Compound & Space group & Case & experimental value & Functional & Result \\
\hline
BaRh2 & Fd-3m & - & a = 7.836 Å (MgCu2 type) & DFT-r2SCAN & cell length a 7.866 angstrom \\
CoNiSi$_2$ & Pmc2$_1$, No. 26 & - & - & DFT-PBEsol & cell length a 3.117 angstrom; lattice constant b 5.741 angstrom; unit cell dimension c 5.181 angstrom \\
HfSTe & P3m1, No. 156 & - & - & PBE+D3(BJ) & cell length a 3.734 angstrom; unit cell dimension c 6.240 angstrom \\
CZTSe (Cu$_2$ZnSnSe$_4$) & I$\bar{4}$2m, No. 121 & Ge at the Sn position, 1 in 4 & - & DFT-PBE & cell length a 5.746 angstrom; unit cell dimension c 11.46 angstrom; mean distance between the dopant and its 4 nearest neighbours 2.478 angstrom; volume change per atom -1.453 % \\
cesium lead bromide (CsPbBr$_3$) & Amm2, No. 38 & - & CsPbBr3 (orthorhombic, Pnma): density 4.87 g/cm³ (300 K) & DFT-PBEsol & cell length a 5.953 angstrom; lattice constant b 11.48 angstrom; unit cell dimension c 11.48 angstrom; mass density 4.910 g/cm3; average nearest-neighbor distance 3.104 angstrom; Cs–neighbour distance averaged over the 8 closest atoms 3.857 angstrom \\
TaPtS3Se & P3m1 & - & - & PBE+D3(BJ) & cell length a 6.957 angstrom; unit cell dimension c 10.97 angstrom \\
Al$_7$P$_2$As$_2$Sb$_3$ & R3m, No. 160 & Si at the P position (site 2 of 2), 16.7% Si & - & DFT-PBEsol & cell length a 4.115 angstrom; unit cell dimension c 71.18 angstrom; mean distance between the dopant and its 4 nearest neighbours 2.458 angstrom; volume change per atom 0.262 % \\
Si$_2$CGe & Pmn2$_1$, No. 31 & P at the C position, 25% P & - & DFT-PBEsol & cell length a 3.644 angstrom; lattice constant b 7.193 angstrom; unit cell dimension c 4.868 angstrom; mean distance between the dopant and its 4 nearest neighbours 2.285 angstrom; volume change per atom 8.507 % \\
KNaI$_2$ & R$\bar{3}$m, No. 166 & Br at the I position, 1 in 14 & - & DFT-PBEsol & cell length a 4.697 angstrom; unit cell dimension c 23.31 angstrom; mean distance between the dopant and its 6 nearest neighbours 3.218 angstrom; volume change per atom -1.415 % \\
titanium monosulfide (TiS) & P6$_3$/mmc, No. 194 & - & a = 3.3, c = 6.44 Å (NiAs type, low-temperature form), density 4.46 g/cm³ (hexagonal, theoretical density) & DFT-PBEsol & cell length a 3.207 angstrom; unit cell dimension c 6.412 angstrom; mass density 4.648 g/cm3; average nearest-neighbor distance 2.449 angstrom; shortest interatomic distance d$_{min}$ 2.449 angstrom \\
CrB-type nickel monoboride & - & Cu at the Ni position, 25% Cu & - & DFT-PBE & cell length a 3.022 angstrom; lattice constant b 7.397 angstrom; unit cell dimension c 2.984 angstrom; mean distance between the dopant and its 7 nearest neighbours 2.212 angstrom; volume change per atom 3.054 % \\
WMo3S8 & P-6m2 & Re substituting for Mo (site 2 of 2), 1 in 12 & - & PBE+D3(BJ) & cell length a 3.147 angstrom; unit cell dimension c 24.12 angstrom; mean distance between the dopant and its 6 nearest neighbours 2.392 angstrom; volume change per atom -0.415 % \\
AgAuIn$_2$N$_2$I$_2$ & C2, No. 5 & - & - & DFT-PBE & cell length a 8.016 angstrom; lattice constant b 13.10 angstrom; unit cell dimension c 5.580 angstrom; mass density 6.734 g/cm3; average nearest-neighbor distance 2.335 angstrom; Ag–neighbour distance averaged over the 2 closest atoms 2.216 angstrom \\
LiAg3 & I4/mmm & - & - & DFT (LDA) & cell length a 3.933 angstrom; unit cell dimension c 7.930 angstrom; mass density 8.949 g/cm3; average nearest-neighbor distance 2.781 angstrom; shortest interatomic distance d$_{min}$ 2.781 angstrom \\
ZrTiSi4 & F222 & - & - & DFT-PBE & cell length a 4.971 angstrom; lattice constant b 8.514 angstrom; unit cell dimension c 8.791 angstrom \\
TiSnSe$_4$ & P$\bar{3}$m1, No. 164 & Sb at the Ti position, 1 in 4 & - & PBE+D3(BJ) & cell length a 3.767 angstrom; unit cell dimension c 11.62 angstrom; mean distance between the dopant and its 6 nearest neighbours 2.744 angstrom; volume change per atom 2.610 % \\
W$_2$MoSi$_6$ & Fmmm, No. 69 & - & - & DFT-PBE & cell length a 4.562 angstrom; lattice constant b 7.869 angstrom; unit cell dimension c 13.68 angstrom \\
Ta3Sn & Pm-3n & - & a = 5.278 Å (beta-W type, polycrystal, X-ray diffraction) & DFT-PBEsol & cell length a 5.263 angstrom \\
Al$_4$P$_2$AsSb & Cm, No. 8 & - & - & DFT-PBE & cell length a 13.48 angstrom; lattice constant b 4.059 angstrom; unit cell dimension c 7.027 angstrom; mass density 3.216 g/cm3; average nearest-neighbor distance 2.437 angstrom; lattice angle β of the conventional cell 100.0 ° \\
Zn$_2$SSe & P$\bar{4}$m2, No. 115 & In at the Zn position (next to 4 S), 1 in 16 & - & DFT-r2SCAN & cell length a 3.949 angstrom; unit cell dimension c 11.13 angstrom; mean distance between the dopant and its 4 nearest neighbours 2.612 angstrom; volume change per atom 2.852 % \\
Zr$_2$MoRh$_3$ & R$\bar{3}$m, No. 166 & - & - & DFT-PBE & cell length a 5.343 angstrom; unit cell dimension c 12.41 angstrom \\
Mn3AlC & Pm-3m & B substituting for C, 12.5% B & - & DFT-PBEsol & cell length a 3.768 angstrom; mean distance between the dopant and its 6 nearest neighbours 1.922 angstrom; volume change per atom 0.801 % \\
NaMgP & Cmc2$_1$, No. 36 & - & - & DFT-r2SCAN & cell length a 4.292 angstrom; lattice constant b 7.431 angstrom; unit cell dimension c 9.341 angstrom; mass density 1.745 g/cm3; average nearest-neighbor distance 2.648 angstrom; P–neighbour distance averaged over the 3 closest atoms 2.501 angstrom \\
rock-salt tantalum carbide & Fm$\bar{3}$m, No. 225 & N at the C position, 1 in 16 & - & DFT-PBEsol & cell length a 4.437 angstrom; mean distance between the dopant and its 6 nearest neighbours 2.277 angstrom; volume change per atom -0.185 % \\